* amorphous oxide with a metal composition of In:Ga:Zn = 4:2:3, O vacancy holding one H (charge 0; as H on metal; the missing O was bonded to 3 In; nearest metals In at 2.0 Å, In at 2.0 Å, In at 2.3 Å, Zn at 2.8 Å and Zn at 3.0 Å): HSE06 (remark: not checked against measurements; a learned potential made the glass; a separate and much higher structure than the next lower charge's; it may ionize in a larger cell) relative energy E_rel (zero at the mean of the two neighboring charge states, positive for a never-stable form) 1.72 eV
* non-crystalline Ga-Zn oxide of metal composition Ga:Zn = 5:1, interstitial H (charge 0; as H on metal; nearest metals Zn at 1.9 Å, Ga at 2.2 Å, Ga at 2.8 Å, Ga at 2.9 Å and Ga at 3.0 Å): HSE06 (remark: not checked against measurements; a learned potential made the glass) energy relative to the average of the two neighboring charge states, positive if this configuration is never stable, with only the hydride counted at -1 2.30 eV